DFT results

## orthorhombic TlCuThSeS2 (Cmcm)
DFT (r2SCAN) results
ρ: 6.69 g/cm3
energy above the convex hull of competing phases: 5 meV per atom
cohesive energy (E_coh): 4.72 eV atom⁻¹

## orthorhombic TiMoAl2Si2 (F222), compare: mixture
LDA against the same mixture relaxed again results
ΔE_LDA vs. competing-phase mixture: 100 meV per atom

## YNiP2 (I-4m2)
DFT (r2SCAN) results
formation energy from the elements: -1.15 eV atom⁻¹

## trigonal Ac2O3 (P-3m1)
hybrid DFT (HSE06) results
net spin moment: 0.00 μB per atom

## tetragonal Al18AsN17 (I-42d)
hybrid DFT (HSE06) results
theoretical electronic band gap Eg with SOC included: 3.18 eV

## rhombohedral Hf3CO (R3m)
DFT (r2SCAN) results
shear elastic modulus: 126 GPa
Young's modulus of elasticity: 310 GPa

## cubic Na6Mg7Pt16 (Fm-3m)
DFT (r2SCAN) results
formation energy from the elements: -0.43 eV atom⁻¹

## tetragonal MgAl2SiN4(1 1 0) (I-42m)
DFT (r2SCAN) results
specific surface energy: 2.37 J/m^2

## monoclinic LiGdHg7Zn7Se8S8 (Cm)
r2SCAN+rVV10 results
shear elastic modulus: 16 GPa
Young's modulus of elasticity: 45 GPa

## monoclinic Ho2Ge2O7(1 1 1) (C2/m)
DFT (r2SCAN) results
specific surface energy: 1.25 J/m^2

## Rb2O2 (Immm)
DFT (r2SCAN) results
self-trapping energy for holes: 0.68 eV
depth of the in-gap state of the self-trapped hole: 1.69 eV

## tetragonal Sc5GaS4 (I4/m)
RPBE results
remark: −0.84 eV on another face
Ead of N using RPBE: -0.09 eV